DFT results

| crystal | space group | case | method | remark | result |
|---|---|---|---|---|---|
| rupture of the Hf-O bond in Hf(OH)3-OY(OH)2(H2O), a doped or mixed HfO2 cluster model, by HCl (aq) | - | 3 further explicit waters, etchant at 1 mol/L, its parts already together, a path on which the metal first binds the new group | LC-ωPBE-D3(BJ)/SMD//B3LYP-D4 | this method missed its lab check; the change with temperature is unreliable; the metal has fewer neighbors than in many solids, so may react far more easily than its film; the metal may hold too few waters; ωB97M-V's barriers on metals are below measured ones; forms with a further bridge, which can be much lower, were left out | log10 of the Eyring rate per bond in s⁻¹ (80 °C, 1 mol/L of preassociated etchant) 3.5 |
| second intermediate in the aqueous cleavage of the Si-O bond of Si(OH)3-OH by H3PO4 | - | 1 further explicit water, etchant at 1 mol/L, associative path; at this point: adduct | ωB97M-V/SMD//B3LYP-D4 | - | Si-O Wiberg bond order (bond to the leaving group) 0.27; intrinsic atomic orbital charge on the central Si 1.90 e; intrinsic atomic orbital charge on the leaving O -0.69 e |
| CH3 on Al/Rh-terminated RhAl(110) with 5.9 preadsorbed Cl atoms/nm² | - | 1.01 nm² cell | rev-vdW-DF2 | - | net Bader charge on the adsorbate -0.18 e; work function change on adsorption -0.12 eV; highest harmonic wavenumber of the adsorbate 3052 cm-1 |
| (001)Si/Si4O5N2 structure | - | Si atom (bonded to 1 H at 1.50 Å and 3 Si at 2.36 to 2.43 Å; bonded to the added H; 0.8 Å into the Si from the interface) at an O vacancy with added H (charge +1; 0.1 Å into the Si from the interface) in a stack | r²SCAN ΔSCF on HSE06 geometries | atoms' shifts narrowly missed their lab check; one small model of the interface; the frozen core made Si's shifts 12% too large in test molecules | core-level Si 2p binding-energy shift (relative to the mean line inside the Si without the defect) 0.73 eV |
| α-cristobalite SiO2(101) with 4.9 single silanols per nm² | - | band of the torsion of OH bonded to Si (one mode per cell) at the reacting site after the step Hf-O-H* + ZnEt2 → Hf-O-ZnEt* + C2H6 (earlier: HfCl4 binds at O-H and loses Cl as HCl, then H2O replaces the grafted group's Cl with OH, releasing HCl (three times)), 1.6 nm² cell | rev-vdW-DF2 | not checked against measurements; the product may have lower forms | infrared intensity (per cell, field normal to the surface) 85 km/mol |
| gas-phase dissociation CoCp(chd)⁺ → Co(chd) + Cp⁺ | - | chd: 1,3-cyclohexadiene | ωB97M-V//ωB97X-D3(BJ) | not checked against measurements; the double hybrid and the other functionals disagree; a ground state's spin is unsure | dissociation energy at 0 K 6.28 eV |
| wurtzite zinc monoxide | - | (Ga_Zn + Va_Zn) complex, in its lowest form at each charge | DD-r²SCAN | not checked against measurements | transition level above valence band (+1/0) 0.93 eV; pressure coefficient of the transition level's height above the valence band (+1/0) -22 meV/GPa; pressure coefficient of the transition level's depth below the conduction band (+1/0) 38 meV/GPa |
| wurtzite gallium mononitride | P63mc, No. 186 | (In_Ga + Li_Ga) complex, charge -1, spin 1/2, about Cs symmetry, nucleus: N with 2 Ga at 1.88 Å, 1 Li at 1.95 Å and 1 In at 2.08 Å, 3.24 Å from the atom with the most spin | r²SCAN on HSE06 geometries | in a test radical the isotropic part was over 25% off the all-electron value | isotropic ¹⁴N hyperfine coupling a 7.26 MHz; axial ¹⁴N hyperfine coupling b (A∥ = a + 2b) 3.50 MHz |